Pt7Si2Ti (#139) by r²SCAN => electric field gradient Vzz at Si 0.33 ×10²¹ V/m²
Ag4HgGe2S7 (Cc) by r²SCAN => rms vibrational amplitude of Ag in the a direction at 298 K 0.192 angstrom, square root of the b-axis mean-square displacement of Ag at 298 K 0.219 angstrom, rms thermal displacement of Ag atoms parallel to c at 298 K 0.190 angstrom, rms vibrational amplitude of Hg in the a direction at 298 K 0.164 angstrom, square root of the b-axis mean-square displacement of Hg at 298 K 0.197 angstrom, rms thermal displacement of Hg atoms parallel to c at 298 K 0.231 angstrom
Bi2CaHfO6 (#146) by r²SCAN => rms vibrational amplitude of calcium along a single axis at T = 0 K 0.045 angstrom, rms vibrational amplitude of bismuth along a single axis at T = 0 K 0.033 angstrom, rms vibrational amplitude of hafnium along a single axis at T = 0 K 0.030 angstrom, rms vibrational amplitude of oxygen along a single axis at T = 0 K 0.060 angstrom
amorphous Nb0.7Al0.3O2.2 on monolayer WSe2 by r²SCAN (remark: a learned potential made the glass; this method failed its lab check) => dielectric film density 3.624 g/cm3, insulator ε∞ 3.648